compound & symmetry & system & method & remark & result \\
\hline
amorphous InGaZnO4 with 6.9 OH per nm² & - & O atom (bonded to H and C, and to Ga of the surface; donating an H bond to O) of intact adsorbed iPrOH, coverage 0.86 per nm² & HSE06 ΔSCF on r2SCAN+rVV10 geometries & not checked against measurements; one small patch, and a learned potential made the glass; the surface is metastable, as it has a lower form & core-level O 1s binding-energy shift (relative to O bonded to H and C in gaseous iPrOH) -0.61 eV \\
amorphous In-Ga-Zn oxide (In:Ga:Zn = 2:1:1) & - & O atom (neighbours Ga at 1.83 Å (which has 4 O), In at 2.13 Å (5 O), In at 2.16 Å (5 O)), defect-free, quenched sample 7 & LAK ΔSCF on r2SCAN geometries & not checked against measurements; a learned potential made the glass & core-electron binding energy shift ΔCEBE of O 1s from the O mean in the defect-free film -0.09 eV \\
a-Al₂O₃ on a-InGaZn₄O₇ & - & O atom (bonded to 2 Al at 1.75 to 1.84 Å and 2 Zn at 2.01 to 2.12 Å; 0.1 Å into the amorphous Al2O3 from the interface) in a stack & HSE06 ΔSCF & atoms' shifts narrowly missed their lab check; one small model of the interface; includes this model's interface dipole & O 1s CLS vs. mean BE inside a-InGaZn₄O₇ 0.43 eV \\
amorphous indium gallium zinc oxide with an atomic ratio of In:Ga:Zn = 5:1:6 & - & O atom (neighbours In at 2.13 Å (which has 6 O), In at 2.17 Å (5 O), In at 2.18 Å (5 O), In at 2.23 Å (6 O)), sample 1, generated by quenching, no defect introduced & r2SCAN ΔSCF & not checked against measurements; a learned potential made the glass & core-electron binding energy shift ΔCEBE of O 1s from the O mean in the defect-free film 0.07 eV \\
a-Al₂O₃ on a-SiO₂ & - & O atom (bonded to 2 Si at 1.77 to 1.79 Å and 1 Al at 1.91 Å; 4.6 Å from the defect's centre; 0.4 Å into the amorphous Al2O3 from the interface) at an O vacancy (charge +2; 0.6 Å into the amorphous Al2O3 from the interface) in a stack & HSE06 ΔSCF & atoms' shifts narrowly missed their lab check; one small model of the interface & O 1s chemical shift from the average binding energy in the bulk-like region of the amorphous Al₂O₃ in the absence of the defect 3.04 eV \\
bixbyite In2O3 & Ia-3 & Se on O's site, charge 0, atom: O with 4 In at 2.14 to 2.28 Å, 2.8 Å from the defect & PBEsol ΔSCF on r2SCAN geometries & such values missed their lab check & binding-energy shift of the O 1s photoemission peak from its position in the defect-free material -0.26 eV \\
a-HfO₂ on a-InGaZnO₄ & - & O atom (bonded to 2 Zn at 1.87 to 1.96 Å and 1 In at 2.07 Å; 1.7 Å from the defect's centre; at the interface) at interstitial H (charge +1; 1.7 Å into the amorphous HfO2 from the interface) in a stack & r2SCAN ΔSCF on HSE06 geometries & atoms' shifts narrowly missed their lab check; one small model of the interface & O 1s chemical shift from the average binding energy in the bulk-like region of the amorphous InGaZnO₄ in the absence of the defect -0.37 eV \\
bare RuAl(110) & - & O atom (bonded to C and Si, and to Ru of the surface) of intact adsorbed Si(OEt)4, coverage 1.00 per nm² & r2SCAN ΔSCF on r2SCAN+rVV10 geometries & not checked against measurements; at best metastable, as a reacted form is lower & core-level O 1s binding-energy shift (relative to O bonded to C and Si in gaseous Si(OEt)4, after adding the adsorbate-free surface's work function) -0.88 eV; initial-state part of the O 1s shift (relative to O bonded to C and Si in gaseous Si(OEt)4, after adding the adsorbate-free surface's work function) 1.68 eV; final-state (screening) part of the O 1s shift (relative to O bonded to C and Si in gaseous Si(OEt)4, after adding the adsorbate-free surface's work function) -2.56 eV \\
pristine ruthenium (0001) substrate & - & O atom (bonded to C and Si, and to Ru of the surface) of intact adsorbed SiMe3(OMe), areal coverage of 0.99 per square nanometer & RPBE ΔSCF on r2SCAN+rVV10 geometries & not checked against measurements & core-level O 1s binding-energy shift (relative to O bonded to C and Si in gaseous SiMe3(OMe), after adding the adsorbate-free surface's work function) -0.15 eV \\
a-La₂O₃ on a-SiO₂ & - & O atom (bonded to 3 La at 2.28 to 2.31 Å; 5.7 Å into the amorphous La2O3 from the interface) in a stack & r2SCAN ΔSCF on HSE06 geometries & atoms' shifts narrowly missed their lab check; one small model of the interface & O 1s CLS vs. mean BE inside a-La₂O₃ -0.34 eV \\
α-quartz SiO₂ & - & S–Zr defect pair (S_{O}–Zr_{Si}), charge 0, atom: O with 1 Si at 1.60 Å and 1 Zr at 1.94 Å, 1.9 Å from the defect & r2SCAN ΔSCF & such values missed their lab check & binding-energy shift of the O 1s photoemission peak from its position in the defect-free material -1.12 eV; initial-state O 1s binding-energy shift with respect to the pristine crystal -0.37 eV; final-state term of the O 1s CLS (referenced to the defect-free bulk) -0.75 eV \\
pristine CoSi₂(111) terminated by a complete Si–Co–Si triple layer & - & O atom (bonded to 2 Si of the surface) of reacted O3 (split into 2 × O (on Si) and O (on Co and Si)), areal coverage of 0.91 per square nanometer & PBEsol ΔSCF on r2SCAN+rVV10 geometries & not checked against measurements; other products may be lower & O 1s BE shift vs. O bound to O in O₃(g), with the adsorbate-free surface's work function added -5.48 eV \\
hydroxylated monoclinic HfO₂(1̄11) surface (2.3 terminal OH/nm², 2.3 bridging OH/nm²) & - & O atom (bonded to Mo) of intact adsorbed MoO2Cl2, areal coverage of 0.76 per square nanometer & r2SCAN ΔSCF on r2SCAN+rVV10 geometries & not checked against measurements & O 1s core-level shift with respect to Mo-bound O in gaseous MoO₂Cl₂ -2.44 eV; initial-state term of ΔE_B(O 1s) relative to O attached to Mo in MoO₂Cl₂ gas -0.87 eV; O 1s final-state shift (screening part only) vs. Mo-bonded O in MoO₂Cl₂(g) -1.57 eV \\
Ir(111), with a quarter layer of O in fcc hollows (2×2) & - & O atom (in O2; bonded to O, and to 2 Ir of the surface) of reacted O3 (split into O2 (on Ir) and O (on Ir)), coverage 0.98 per nm² & RPBE ΔSCF on r2SCAN+rVV10 geometries & not checked against measurements; other products may be lower & O 1s BE shift vs. O bound to O in O₃(g), with the adsorbate-free surface's work function added -4.76 eV \\
orthorhombic Hf₀.₅Zr₀.₅O₂ sandwiched between two TiN(111) electrodes with 5.6 extra O/nm² & - & O atom (bonded to 3 Ti at 2.19 to 2.21 Å and 2 Zr at 2.32 to 2.39 Å; 3.0 Å from the defect's centre; 1.4 Å outside the electrode's outer plane that the polarization points away from) at C on O's site (1.4 Å outside the electrode's outer plane that the polarization points away from) in a stack & r2SCAN ΔSCF & atoms' shifts narrowly missed their lab check; one small model of the interface; the oxide has a head-to-head domain wall; the shift's zero is unsure by a few tenths of an eV & core-level O 1s binding-energy shift (relative to the mean line 3 to 5.5 Å from the metal in the orthorhombic Hf0.5Zr0.5O2 without the defect) -0.49 eV \\
Al₂O₃/Si(001) stack & - & O atom (bonded to 1 Si at 1.63 Å and 1 Al at 1.73 Å with an angle of 161°; 3.3 Å from the defect's centre; 1.2 Å into the amorphous Al2O3 from the interface) at a Si dangling bond (backed by three Si) (charge -1; 0.2 Å into the Si from the interface) in a stack & HSE06 ΔSCF & atoms' shifts narrowly missed their lab check; one small model of the interface & O 1s chemical shift from the average binding energy in the bulk-like region of the amorphous Al₂O₃ in the absence of the defect -1.59 eV \\